Ti2Ir6B (P4/mmm), Ru substituting for Ir (13-fold site), 1 in 24 | r²SCAN+rVV10 | DOS near EF (about ±0.4 eV) 0.343 states/eV per atom
In3IrCa3Ge2 (P31m), Si substitutional on Ge (Si_{Ge}), substitution level 1/6 | r2SCAN meta-GGA | DOS near EF (about ±0.4 eV) 0.491 states/eV per atom
(100) AlMn2Si surface (I4/mmm), 7.5 Å thick film | PBEsol+DMFT | highest long-lived on-site d-electron moment in the paramagnetic (PM) phase 3.082 Bohr magnetons | largest instantaneous d-electron local moment 3.317 Bohr magnetons
Sb2STe2 (R-3m) | HISS | calculated widest gap in the density of states around EF 0.591 eV | calculated highest occupied to lowest unoccupied eigenvalue gap 0.591 eV
monoclinic NbYO4, Si substitutional on O (Si_{O}) (4-fold site), substitution level 1/16 | HSE06 hybrid DFT | lattice parameter along the a axis 7.153 Å | cell length b 11.30 Å | c-axis length 5.025 Å | avg. dopant–NN distance 1.774 Å | relative variation of the volume per atom 6.053 %
GaAl5PAs5 (Pmm2), neutral As vacancy (site 4 of 5), 24-atom cell, from the pure elements | PBEsol+D3(BJ) (remark: doubtful: it includes the strain energy of another functional's geometry) | E_f 3.84 eV
OsZr4 (P-1) | r²SCAN+SOC | DOS near EF (about ±0.4 eV) 1.016 states/eV per atom
(110) Zn2NiFe surface (P4/mmm), 3.7 Å thick film | r²SCAN+rVV10 | calculated Eg 0.00 eV
(001) NiSbS surface (P213), 8.8 Å thick film | DFT-LDA | DOS near EF (about ±0.2 eV) 0.459 states/eV per atom
Ag2CaSr, thin film exposing the (110) face, thickness ≈ 11 Å, Ba substituted for the outermost Ca | HSE06 hybrid DFT | DOS near EF (about ±0.2 eV) 0.689 states/eV per atom
B1 NaH, neutral Na vacancy (V_{Na}), simulation box of 54 atoms | r2SCAN meta-GGA | calculated widest gap in the density of states around EF 4.383 eV | calculated highest occupied to lowest unoccupied eigenvalue gap 0.000 eV
Sc3SiSe2 (C2/c), neutral H interstitial (H_{i}), simulation box of 36 atoms | r2SCAN meta-GGA | DOS near EF (about ±0.4 eV) 0.323 states/eV per atom
Ge9Si2C (P3m1), Bi substitutional on Si (Bi_{Si}) (site 2 of 2), substitution level 1/6 | DFT-LDA | DOS near EF (about ±0.4 eV) 0.160 states/eV per atom
(100) Al3Ag8 surface (C2/m), 8.8 Å thick film | MS1 | work function φ 4.14 eV
Ag16Ca6N (Im-3m), neutral Ag self-interstitial (Ag_{i}), simulation box of 46 atoms | vdW-DF-cx | DOS near EF (about ±0.4 eV) 0.364 states/eV per atom
Ni6PtCo (P-6m2) | rMS-RPBEl | DOS near EF (about ±0.4 eV) 1.301 states/eV per atom | spin polarization near the Fermi level -69.38 % | largest local magnetic moment (spin contribution) 2.011 Bohr magnetons
NbTaO5 (Cm) | DD-r²SCANH | calculated Eg 5.48 eV
AlIn4As3Sb2 (R3m), Bi substitutional on Sb (Bi_{Sb}) (next to 4 In), substitution level 1/8 | r2SCAN meta-GGA | DOS near EF (about ±0.4 eV) 0.044 states/eV per atom
(001) YLiF4 surface (I41/a), 10.7 Å thick film | vdW-DF-cx | E_vac − E_VBM 8.68 eV
Ag4LaCaSi4 (P4/mmm), Sb substitutional on Si (Sb_{Si}) (site 1 of 2), substitution level 1/16 | SCAN+rVV10 | DOS near EF (about ±0.4 eV) 0.256 states/eV per atom
PdHfSi (P31m), neutral Pd antisite on the Si site (Pd_{Si}) (next to 3 Hf and 6 Pd), simulation box of 27 atoms | r²SCAN+rVV10+SOC (remark: doubtful: the average over energy may be far from the value at the Fermi level itself, and can even change the other way) | DOS near EF (about ±0.4 eV) 0.409 states/eV per atom
HfV2Ga4 (I4/mmm), neutral Ga vacancy, 28-atom cell, from the pure elements | r2SCAN meta-GGA | E_f 2.30 eV
TaHfSi2C4 (P3m1) | HSE06 hybrid DFT | DOS near EF (about ±0.2 eV) 0.335 states/eV per atom
CaCO3-IIIb (P-1), neutral Ca vacancy (V_{Ca}) (8-fold site), simulation box of 40 atoms | DFT (PBEsol) | total spin moment per cell 2 Bohr magnetons | largest local magnetic moment (spin contribution) 0.132 Bohr magnetons
Ba3HfFe2O9 (P-3m1) | r²SCANh | largest local magnetic moment (spin contribution) 3.672 Bohr magnetons
WTiB2 (Pmc21), neutral B self-interstitial (B_{i}), vs. pure elements, 32 atoms/cell | DFT (PBEsol) | E_f 3.69 eV
Fe3CoMn2 (P-3m1) | MEAM (force field) | polycrystalline shear wave velocity 3.018 km/s | Debye temperature (elastic) 441.7 K
fcc Ir (Fm-3m) | rev-vdW-DF2 | DOS near EF (about ±0.4 eV) 0.968 states/eV per atom
(001) Rh surface, 13.2 Å thick film | r2SCAN meta-GGA | work function φ 5.08 eV; vs measured: Rh (Fm-3m): work function = 4.7 eV
PdRh6Ir (P4/mmm) | vdW-DF3-opt1 | DOS near EF (about ±0.4 eV) 1.331 states/eV per atom
(110) PtGe2 surface (Fm-3m), 10.6 Å thick film | r²SCAN+SOC | work function φ 4.82 eV
Cu2Al2TeSeS2 (P1) | HSE12 | calculated Eg 2.65 eV